r2SCAN gives AsNO [#9] (remark: without LO-TO splitting) a highest-frequency Γ mode without LO–TO splitting of 1003 cm^-1.
HSE06 predicts that OsSn [#198] has a computed lowest direct bandgap of 0.709 eV.
LDA predicts that CaLaAgSe3 [P21/m] has a hole conductivity effective mass (directional harmonic mean) of 0.475 m_e.
PET-MAD-S 1.6+D3(BJ) (machine-learned potential) gives Mg$_{2}$Al$_{2}$S$_{2}$Se$_{3}$ [#164] (remark: without LO-TO splitting) a highest-frequency Γ mode without LO–TO splitting of 551 cm^-1.
HSE06 predicts that Pd$_{2}$NiSn [#225] (same cell size and shape as Pd$_{2}$AgSn) has a computed band gap of 0.00 eV.
SevenNet-l3i5 (machine-learned potential) gives TiV$_{4}$W [#216] (remark: without LO-TO splitting) a highest-frequency Γ mode without LO–TO splitting of 280 cm^-1.
PBEsol gives Mo$_{4}$Ir$_{3}$Pt [#35] a B$_{0}$ of 331 GPa.
optB88-vdW gives Tl2BaSn2Te4 [C2/m] a lowest optical phonon frequency at Γ (imaginary shown as negative) of 26.24 cm^-1.
MACE-MPA-0 (machine-learned potential) gives BaPt$_{2}$Ni [#166] a cell volume per atom of 23.5 Å³/atom.
MACE-MPA-0 (machine-learned potential) predicts that Ta$_{4}$SnC$_{2}$As [#187] has a second-order elastic constant C$_{44}$ of 105.5 GPa, a Poisson's ratio (Voigt–Reuss–Hill average) of 0.296, an isotropic aggregate V$_{P}$ of 5.179 km/s, a polycrystalline shear wave velocity of 2.790 km/s and a Debye temperature Θ$_{D}$ from the average sound velocity of 376.0 K.
WC gives ordered LaIn$_{0.5}$Al$_{0.5}$ [#123] a DOS near E$_{F}$ (about ±0.2 eV) of 0.529 states/eV per atom and an average electron speed at the Fermi level of 3.249 10⁵ m/s.
r2SCAN predicts that ordered K$_{3}$AuI$_{0.5}$Br$_{1.5}$ [#5] has a cell volume per atom of 37.9 Å³/atom.
Stillinger-Weber (force field) predicts that ordered HgS$_{0.25}$Se$_{0.25}$Te$_{0.5}$ [#121] (uniaxial strain ∥ [110]: +2.4%) has a cell volume per atom of 30.2 Å³/atom.
r²SCAN+rVV10 predicts that Ge2S3 [C2/m] has a heat of formation of -0.32 eV/atom.
r2SCAN predicts that Nb$_{11}$Os [#71] has a unit-cell parameter a of 4.640 Å, a b-axis length of 6.566 Å, a length of lattice vector c of 13.83 Å, a D$_{calc}$ of 9.553 g/cm3, a mean nearest-neighbor separation of 2.801 Å and a shortest Os–neighbor distance in the first coordination shell of 2.781 Å.
BEEF-vdW predicts that Fe$_{3}$GaSi$_{2}$ [#191] has a DOS near E$_{F}$ (about ±0.4 eV) of 0.521 states/eV per atom and a maximum atom-resolved spin moment of 1.608 Bohr magnetons.